HfB2 (P6/mmm), cleavage on the (10-10) plane, AlB2-type structure, with a stepped cut in a cell of 4.69 × 4.69 Å at 96°; r²SCAN+rVV10 on r²SCAN geometries (remark: not checked against measurements; r2SCAN probably overstates the clean faces' magnetism); work of cleavage into two relaxed surfaces with the energetically most favourable structure found at the r2SCAN level: 8.18 J/m2
Ru (P63/mmc), cleavage through a sheet of W on Ru sites in the (0001) plane, 3.95 W per nm² or 1 per 4 primitive cells of the plane, neutral cell, cut between atomic planes 2.13 Å apart; PBEsol on rescaled r²SCAN geometries (remark: not checked against measurements); relaxed W_sep (total for the two surfaces): 6.21 J/m2